First-principles data

FeCo2Zn (Fm-3m) was studied in r2SCAN meta-GGA, where its largest atomic magnetic moment equals 2.89 μB, its magnetization equals 1.42 T, its magnitude of the spin polarization at the Fermi level equals 65 % and its magnetic energy difference ΔE = E_other − EFM (lowest-energy other order) equals 106 meV per magnetic atom. Rb₂VRh₃As₄ (P4₂/mcm, #132) was studied in r2SCAN+rVV10, where its largest atomic magnetic moment equals 1.43 μB, its magnetization equals 0.00 T, its magnitude of the spin polarization at the Fermi level equals 0.0 % and its magnetic energy difference ΔE = E_other − EFM (lowest-energy other order) equals -16 meV per magnetic atom. Within r2SCAN+U, KFeGeO₄ (P321, #150) is found to have a largest atomic magnetic moment of 3.65 μB, a magnetization of 0.00 T and a magnetic energy difference ΔE = E_other − EFM (lowest-energy other order) of -290 meV per magnetic atom. GdCuPb (P6₃/mmc, #194) was studied in r2SCAN meta-GGA, where its largest atomic magnetic moment equals 7.19 μB, its magnetization equals 0.00 T, its magnitude of the spin polarization at the Fermi level equals 0.0 % and its magnetic energy difference ΔE = E_other − EFM (lowest-energy other order) equals -7 meV per magnetic atom. Within r2SCAN meta-GGA, MnNi₆AlH (P4mm, #99) is found to have a largest atomic magnetic moment of 3.67 μB, a magnetization of 0.79 T, a magnitude of the spin polarization at the Fermi level of 39 % and a magnetic energy difference ΔE = E_other − EFM (lowest-energy other order) of 22 meV per magnetic atom. Cs₃V₂Br₇ (Cmmm, #65) was studied in r2SCAN meta-GGA, where its largest atomic magnetic moment equals 2.48 μB, its magnetization equals 0.00 T and its magnetic energy difference ΔE = E_other − EFM (lowest-energy other order) equals -130 meV per magnetic atom. Na₄IrO₄ (Pmmm, #47) was studied in r2SCAN meta-GGA, where its largest atomic magnetic moment equals 1.02 μB, its magnetization equals 0.00 T and its magnetic energy difference ΔE = E_other − EFM (lowest-energy other order) equals -45.6 meV per magnetic atom. CsCuMn₂S₃ (Fmmm, #69) was studied in DFT (PBE), where its largest atomic magnetic moment equals 3.40 μB, its magnetization equals 0.00 T and its magnetic energy difference ΔE = E_other − EFM (lowest-energy other order) equals -579 meV per magnetic atom. NaFeN (P4₂/mmc, #131) was studied in r2SCAN meta-GGA, where its largest atomic magnetic moment equals 2.65 μB, its magnetization equals 0.00 T, its magnitude of the spin polarization at the Fermi level equals 0.0 % and its magnetic energy difference ΔE = E_other − EFM (lowest-energy other order) equals -250 meV per magnetic atom. LiFeZnP₂ (Pccm, #49) was studied in r2SCAN meta-GGA, where its largest atomic magnetic moment equals 2.94 μB, its magnetization equals 0.00 T and its magnetic energy difference ΔE = E_other − EFM (lowest-energy other order) equals -360.2 meV per magnetic atom. MnFeF₆ (P1̄, #2) was studied in r2SCAN+U (remark: the magnetic order is undecided), where its largest atomic magnetic moment equals 4.03 μB, its magnetization equals 0.00 T and its magnetic energy difference ΔE = E_other − EFM (lowest-energy other order) equals -53 meV per magnetic atom. Fe₃PtH (Pm3̄m, #221) was studied in r2SCAN meta-GGA, where its largest atomic magnetic moment equals 2.71 μB, its magnetization equals 1.93 T, its magnitude of the spin polarization at the Fermi level equals 67 % and its magnetic energy difference ΔE = E_other − EFM (lowest-energy other order) equals 102 meV per magnetic atom.